Simulation summary

a free-standing (001) film of 2 cation layers cut from α-PbO2-type (Pbcn) TiO2, indexed on a 4.5 × 5.5 × 4.9 Å cell, bare / one-shot HSE06 on r2SCAN+rVV10 orbitals and geometries (remark: not checked against measurements; the film left that phase as it relaxed, and what it became depends on the search; these methods wrongly put other TiO2 phases below rutile) / energy relative to the bulk rutile (P42/mnm) phase: 748.6 meV per cation